{"compound": "Pb3Y", "space_group": "Pm-3m, #221", "measured": "formation enthalpy -112.1 kJ/mol (direct isoperibol calorimetry)", "method": "DFT-r2SCAN", "formation enthalpy [eV/atom]": -0.37}